Calculated properties

HSE06 predicts that a defect pair of a N monovacancy and Ga-site Zn (V_{N}–Zn_{Ga}) in wurtzite GaN (charge +1, spin 1/2, about Cs symmetry, nucleus: Ga with 4 N at 1.93 to 1.98 Å, 3.07 Å from the atom with the most spin, mean of 2 alike) (remark: this charge is never the stable one) has a quadrupole coupling eQVzz/h of ⁶⁹Ga of 10.0 MHz, a field-gradient asymmetry η of 0.50, a net spin on the atom (in its Voronoi cell) of 0.004 electrons, a net s spin on the atom (in its PAW sphere) of 0.001 electrons, a net p spin on the atom (in its PAW sphere) of 0.002 electrons and a net d spin on the atom (in its PAW sphere) of 0.001 electrons.